First-principles data

Crystal & Space group & System & Method & Remark & Result \\
\hline
AuAs & P4/nmm & on the lattice of InAs & rVV10 & - & mean nearest-neighbour (NN) spacing 2.642 Å; Au-site bond length averaged over the 4 nearest neighbours 2.642 Å \\
manganese diselenide (MnSe$_2$) & P$\bar{3}$m1 & at the lattice parameters of MnS$_2$ & r²SCAN+rVV10 & - & mean nearest-neighbour (NN) spacing 2.430 Å; Se-site bond length averaged over the 3 nearest neighbours 2.430 Å \\
intermetallic TiV$_6$Ga & Amm2 & at the lattice parameters of TiNb$_6$Ga & r2SCAN & - & mean nearest-neighbour (NN) spacing 2.726 Å; V-site bond length averaged over the 14 nearest neighbours 3.010 Å \\
intermetallic CaAl$_3$Au$_4$ & P4/mmm & at the lattice parameters of CaMg$_3$Au$_4$ & r2SCAN & - & mean nearest-neighbour (NN) spacing 2.855 Å; average distance from the Al site to its first coordination shell 2.976 Å \\
α-SnSe & Pnma & +2.25% shear strain between [010] and [100] & r²SCAN+rVV10 & - & mean nearest-neighbour (NN) spacing 2.753 Å; smallest first-neighbour distance of selenium 2.753 Å; longest Se bond length in the first coordination shell 2.772 Å \\
intermetallic Hf$_2$ZnCd & P4/mmm & at the lattice parameters of Hf$_2$ZnIn & r2SCAN & - & mean nearest-neighbour (NN) spacing 2.928 Å; Cd-site bond length averaged over the 12 nearest neighbours 3.106 Å \\
TiNbO$_4$ (titanium niobium oxide) & I$\bar{4}$m2 & uniaxial strain ∥ [001]: +2%, transverse dimensions constant & PBEsol & - & mean nearest-neighbour (NN) spacing 1.995 Å; smallest first-neighbour distance of titanium 1.995 Å; longest Ti bond length in the first coordination shell 2.024 Å \\
SrIr$_2$O$_6$ (strontium iridium oxide) & P$\bar{3}$1m & applied [11$\bar{2}$0]–[1$\bar{1}$00] shear of +3.6% & PBEsol & - & mean nearest-neighbour (NN) spacing 2.007 Å; smallest first-neighbour distance of iridium 1.942 Å; longest Ir bond length in the first coordination shell 1.957 Å \\
2H-chromium disulfide & P6$_3$/mmc & applied [11$\bar{2}$0]–[0001] shear of +3.6% & HSE06+D3 & - & mean nearest-neighbour (NN) spacing 2.247 Å; smallest first-neighbour distance of sulfur 2.247 Å; longest S bond length in the first coordination shell 2.247 Å \\
intermetallic MnAu$_2$ & Immm & at the lattice parameters of MnPt$_2$ & r2SCAN & - & mean nearest-neighbour (NN) spacing 2.716 Å; Au-site bond length averaged over the 12 nearest neighbours 2.782 Å \\
rhombohedral potassium niobium oxide & - & uniaxial strain ∥ [1$\bar{1}$00]: +1.5%, transverse dimensions constant & r2SCAN & - & mean nearest-neighbour (NN) spacing 2.061 Å; smallest first-neighbour distance of niobium 1.879 Å; longest Nb bond length in the first coordination shell 2.194 Å \\
Ga$_2$S$_2$Te & I4$_1$md & uniaxial strain ∥ [100]: +3%, transverse dimensions constant & r2SCAN & - & mean nearest-neighbour (NN) spacing 2.358 Å; smallest first-neighbour distance of tellurium 2.563 Å; longest Te bond length in the first coordination shell 2.585 Å \\
intermetallic LaAg$_2$Al$_2$ & I4/mmm & +1.5% equibiaxial strain in (110), other strain components zero & r2SCAN & - & mean nearest-neighbour (NN) spacing 2.796 Å; smallest first-neighbour distance of silver 2.655 Å; longest Ag bond length in the first coordination shell 2.655 Å \\
β-tellurium trioxide & - & +2.4% equibiaxial strain in (0001), other strain components zero & r2SCAN & - & mean nearest-neighbour (NN) spacing 1.923 Å; smallest first-neighbour distance of tellurium 1.923 Å; longest Te bond length in the first coordination shell 1.923 Å \\
chalcopyrite CuTlSe$_2$ & - & at the lattice parameters of CuInSe$_2$ & r2SCAN & - & mean nearest-neighbour (NN) spacing 2.450 Å; Tl-site bond length averaged over the 4 nearest neighbours 2.682 Å \\
Ti$_4$BN$_3$ & Pm$\bar{3}$m & at the lattice parameters of Hf$_4$BN$_3$ & r2SCAN & - & mean nearest-neighbour (NN) spacing 2.296 Å; Ti-site bond length averaged over the 6 nearest neighbours 2.296 Å \\
YScC (yttrium scandium carbide) & P2/m & uniaxial strain ∥ [010]: +2.4%, transverse dimensions constant & r2SCAN & - & mean nearest-neighbour (NN) spacing 2.356 Å; smallest first-neighbour distance of scandium 2.279 Å; longest Sc bond length in the first coordination shell 2.347 Å \\
TiPt$_2$S$_3$Se$_3$ & Cm & at the lattice parameters of HfPt$_2$S$_3$Se$_3$ & r²SCAN+D3(BJ) & - & mean nearest-neighbour (NN) spacing 2.425 Å; Ti-site bond length averaged over the 6 nearest neighbours 2.530 Å \\
intermetallic YCoAl$_5$ & P4/mmm & at the lattice parameters of ScCoAl$_5$ & r2SCAN & - & mean nearest-neighbour (NN) spacing 2.547 Å; Y-site bond length averaged over the 12 nearest neighbours 2.905 Å \\
NiB & Cmcm & +2.25% shear strain between [100] and [010] & r2SCAN & - & mean nearest-neighbour (NN) spacing 1.934 Å; smallest first-neighbour distance of boron 1.783 Å; longest B bond length in the first coordination shell 1.783 Å \\
tungsten(VI) oxide (WO$_3$) & P2$_1$/c & applied [001]–[010] shear of +2.4% & r2SCAN & doubtful: two programs disagree under PBEsol & mean nearest-neighbour (NN) spacing 1.788 Å; smallest first-neighbour distance of oxygen 1.751 Å; longest O bond length in the first coordination shell 2.019 Å \\
SnTaNbO$_6$ (tin tantalum niobium oxide) & Cm & +1% equibiaxial strain in (001), other strain components zero & HSE06 & - & mean nearest-neighbour (NN) spacing 1.901 Å \\
Be2ZnCdS4 & Pm & on the lattice of Be2ZnCdSe4 & r2SCAN & - & mean nearest-neighbour (NN) spacing 2.278 Å; average distance from the S site to its first coordination shell 2.386 Å \\
In$_3$GaAsSb$_3$ & Pm & at the lattice parameters of In$_3$GaPSb$_3$ & r2SCAN & - & mean nearest-neighbour (NN) spacing 2.652 Å; As-site bond length averaged over the 4 nearest neighbours 2.639 Å \\
W3Te5Se & Cm & on the lattice of W3Te5S & r²SCAN+rVV10 & - & mean nearest-neighbour (NN) spacing 2.635 Å; Se-site bond length averaged over the 3 nearest neighbours 2.532 Å \\
La$_6$IrO$_{12}$ (lanthanum iridium oxide) & R$\bar{3}$ & uniaxial strain ∥ [0001]: +2.4%, transverse dimensions constant & HSE06 & - & mean nearest-neighbour (NN) spacing 2.193 Å; smallest first-neighbour distance of lanthanum 2.335 Å; longest La bond length in the first coordination shell 2.769 Å \\
Rb2PdS2 & Immm & +1% uniaxial strain along [100], other dimensions held & r2SCAN & - & mean nearest-neighbour (NN) spacing 2.796 Å; smallest first-neighbour distance of sulfur 2.398 Å; longest S bond length in the first coordination shell 2.398 Å \\
RbLi₂AsBr₆ & R3̄ & with the lattice vectors of RbLi₂SbBr₆ & r2SCAN & - & mean nearest-neighbour (NN) spacing 2.779 Å; As-site bond length averaged over the 6 nearest neighbours 2.678 Å \\
SiGe & Amm2 & at the lattice parameters of SiSn & PBEsol & - & mean nearest-neighbour (NN) spacing 2.582 Å; Ge-site bond length averaged over the 4 nearest neighbours 2.607 Å \\
intermetallic W$_6$PtAl & Pm$\bar{3}$ & at the lattice parameters of Nb$_6$PtAl & r2SCAN & - & mean nearest-neighbour (NN) spacing 2.636 Å; W-site bond length averaged over the 14 nearest neighbours 3.008 Å \\
cubic CdO2 & Pa-3 & -3.6% biaxial strain in the (110) plane, other dimensions held & r2SCAN & - & mean nearest-neighbour (NN) spacing 1.726 Å; smallest first-neighbour distance of cadmium 2.228 Å; longest Cd bond length in the first coordination shell 2.263 Å \\
chalcopyrite magnesium silicon arsenide & I$\bar{4}$2d & applied [001]–[100] shear of +3.6% & r2SCAN & - & mean nearest-neighbour (NN) spacing 2.416 Å; smallest first-neighbour distance of arsenic 2.347 Å; longest As bond length in the first coordination shell 2.630 Å \\